Simulation summary

methylated amorphous SiO2 (a model of SiOCH), with 2.8 Si-CH3 and 1.4 OH per nm², carrying the product of C-H* + RuO4 → C-(RuO4·H)*, reaction RuO2(OH)(μ-O)* + H2 → RuHO(OH)2(μ-O)*, 1.45 nm² cell, gas at 10 Pa by transition-state theory on r2SCAN+rVV10 (remark: not checked against measurements; one patch of a glass that a learned potential made; the slab may have a lower form) -> E_a(from adsorbed state, 250 °C) in the Arrhenius rate law 1.08 eV, log10(ν / s⁻¹) of the reaction out of the adsorbed state at 250 °C 10.6, log10 of the rate constant from the adsorbed state in s⁻¹ at 250 °C 0.2, log10 of the rate constant of the reverse reaction in s⁻¹ at 250 °C -3.8, base-10 logarithm of the per-site forward rate in s⁻¹ at 250 °C, assuming no reverse reaction -7.9
layered hexagonal AlN doped with 33.3 cat% Lu, held flat, clamped to the wurtzite phase's (0001) plane at +3% biaxial strain, one quasi-random Al32Lu16N48 cell by PBEsol (remark: not checked against measurements) -> ΔE relative to the wurtzite film 122.3 meV per formula unit
a-Ga2O3, O atom (bonded to 3 Ga; 3.06 Å from the defect) (the lower in coupling of 2 such) at an O vacancy (charge 0; the missing O was bonded to 3 Ga; nearest metals Ga at 1.6 Å, Ga at 1.6 Å, Ga at 1.9 Å, Ga at 3.4 Å and Ga at 3.5 Å) by r²SCAN (remark: such values missed their lab check; a learned potential made the glass) -> NQCC C_Q for ¹⁷O 4.40 MHz, η (EFG) 0.51
amorphous Al2O3 with 7.2 OH per nm², reaction CoCp(CO)2 → Co(CO)2* + C5H5* (CoCp(CO)2 = dicarbonyl(cyclopentadienyl)cobalt), 1.11 nm² cell, gas at 10 Pa by transition-state theory on HSE06-D3(BJ)//r2SCAN+rVV10 (remark: r2SCAN+rVV10 missed its lab check on sticking probabilities; a higher saddle may lie on the way; includes a surface proton's move; one patch of a glass that a learned potential made; other bonds change too; the product can fall back, so it assumes a further step that takes 1 s; the product is barely a minimum; the saddle covers only part of the step; the slab has a lower form; with estimated vibrations) -> log10 of the site-normalized net reaction rate in s⁻¹ at 150 °C, with competing channels neglected -27.1, log10 of the site-normalized net reaction rate in s⁻¹ at 250 °C, with competing channels neglected -24.7, log10 of the site-normalized net reaction rate in s⁻¹ at 350 °C, with competing channels neglected -23.0, log10 of the site-normalized net reaction rate in s⁻¹ at 450 °C, with competing channels neglected -21.7
amorphous HfO2 with 6.7 OH/nm², reaction HfCl4 → HfCl3* + Cl*, 1.19 nm² cell, gas at 10 Pa by transition-state theory on ωB97M-V//r2SCAN+rVV10 (remark: r2SCAN+rVV10 missed its lab check on sticking probabilities; one patch of a glass that a learned potential made) -> log10 of the rate constant from the adsorbed state in s⁻¹ at 250 °C 7.3
bare non-crystalline InGaZnO4, N atom (bonded to 2 C and Si) of intact adsorbed SiH(NMe2)3, coverage 0.86 per nm² by r2SCAN ΔSCF on r2SCAN+rVV10 geometries (remark: not checked against measurements; one small patch, and a learned potential made the glass; at best metastable, as a reacted form is lower; a bond of the surface opens) -> ΔBE(N 1s) vs. N bonded to 2 C and Si in SiH(NMe2)3(g) 0.40 eV, N 1s core-level shift in the initial-state approximation, referenced to N bonded to 2 C and Si in gaseous HSi(NMe2)3 1.42 eV, final-state (screening) part of the N 1s shift (relative to N bonded to 2 C and Si in gaseous SiH(NMe2)3) -1.02 eV
SiF3CH3* dissociation into CH3* and SiF3* on Ru(0001) by r2SCAN+rVV10//rev-vdW-DF2 (remark: the same calculation in rev-vdW-DF2 missed its lab check) -> barrier height from the adsorbed reactant to the transition state 0.56 eV, transition-state level on the energy profile, with the gas-phase reactant as zero 0.12 eV
a-In–Ga–Zn–O with cation ratio In:Ga:Zn = 5:1:6, O atom (bonded to 1 In, 1 Ga and 1 Zn; to 1 In, 1 Ga and 2 Zn without the defect; 2.90 Å from the defect) at interstitial H (charge -1; as a hydroxyl; nearest metals Zn at 2.3 Å, Zn at 2.3 Å, Zn at 2.5 Å, In at 2.6 Å and Ga at 2.7 Å) by r²SCAN (remark: such values missed their lab check; a learned potential made the glass; it may ionize in a larger cell; metals trap two of the electrons, and in HSE06 such forms are almost never as stable as charge +1; includes a lasting rearrangement of the glass) -> NQCC C_Q for ¹⁷O 5.13 MHz, η (EFG) 0.40